Calculated properties

* AlRu (Pm$\bar{3}$m, #221), substrate-free layer, 0.43 nm thick, parallel to the (111) plane, 5 atomic layers, Al-terminated on both sides, T = 300 K, transport along [1$\bar{2}$1]: PBEsol + non-self-consistent spin-orbit coupling on rescaled r2SCAN geometries (remark: not checked against measurements; functionals differ widely on its moments) σ/σ$_{bulk}$ in the constant relaxation time approximation with τ = τ$_{bulk}$ 0.295
* perovskite SrZrO$_{3}$ with 1 Zr replaced by Si in a supercell of 8 formula units, relaxed to zero stress, R$\bar{3}$ symmetry, referred to the pseudocubic cell with a ≤ b ≤ c: PBEsol on r2SCAN+rVV10 geometries (remark: this method missed its lab check) ε$_{∞}$ along a 4.63, b-axis optical permittivity 4.63, clamped-ion dielectric constant in the c direction 4.63
* a-CaMgSi$_{2}$O$_{6}$, reaction Mg-O + NH3 → Mg-NH2 + H-O of one molecule with one Mg-O bond, at one 2.19 Å bond picked as typical, with the attacked Mg bonded to 6 O, and the leaving O to 1 Si, 2 Mg and 1 Ca at angles of 93°, 113° and 138° to the bond, in the product: r2SCAN+rVV10 (remark: a learned potential made the glass; other bonds change too) r(Mg_attacked–O_leaving) 3.12 Å, d(Mg–N) between the attacked atom and the N from the molecule 2.04 Å, d(N_molecule–H_transferred) 1.82 Å, distance d(O–H) between the leaving and transferred atoms 1.00 Å
* polar orthorhombic ZrO$_{2}$ (space group Pca2_1) with 3.12% of the cations replaced by Ca and 3.12% by W, unstressed, disorder represented by a single Zr$_{30}$CaWO$_{64}$ quasirandom cell: HSE06 (remark: not checked against measurements) calculated electronic band gap (counting any defect levels) 4.11 eV
* the reaction Si3H8* → SiH3SiH2SiH2* + H* on Ru/Si-terminated CsCl-type RuSi(110) precovered with 3.1 PF3 per nm², 0.97 nm² cell: harmonic transition-state theory on r2SCAN+rVV10//rev-vdW-DF2 (remark: the same calculation in rev-vdW-DF2 missed its lab check on clean surfaces' barriers) log10 of the reactive sticking probability at 300 °C, assuming no blocking by the layer 0.0
* MgO (Fm-3m), Ga on Mg's site next to N on O's site, charge +1, spin 1/2, about C2v symmetry, nucleus: Mg with 5 O at 2.08 to 2.11 Å and 1 N at 2.22 Å, 2.22 Å from the atom with the most spin: PBEsol on HSE06 geometries (remark: the isotropic part lacks core polarization) isotropic HFCC of magnesium-25 1.88 MHz, axial component b of the ²⁵Mg hyperfine tensor (A$_{∥}$ = A$_{iso}$ + 2b) -0.17 MHz
* amorphous In-Zn-O with In:Zn = 5:1, O atom (bonded to 3 In; to 4 In without the defect; 3.98 Å from the defect) at interstitial H (charge -1; as a hydroxyl; nearest metals In at 2.6 Å, In at 2.7 Å, In at 2.7 Å, In at 3.0 Å and In at 3.1 Å): r²SCAN (remark: not checked against measurements; a learned potential made the glass; it may ionize in a larger cell; metals trap two of the electrons, and in HSE06 such forms are almost never as stable as charge +1; includes a lasting rearrangement of the glass; without the cell's charged background, about 0.2 eV higher per unit of positive charge; with the core hole its sign may differ) O 1s binding energy shift in the initial-state approximation, relative to the O mean in the pristine film -0.11 eV, defect-induced initial-state shift in the O 1s binding energy of the same atom 0.11 eV
* diamond cubic Si, B at a substitutional site adjacent to the C interstitial (B$_\text{Si}$–C$_\text{i}$), spin magnetic moments of 0 and 1 μB in charge states +1 and 0, respectively: HISS (remark: this method missed its lab check) transition level ε(1+/0) measured from the VBM 0.26 eV, transition level ε(1+/0) measured down from the CBM 1.16 eV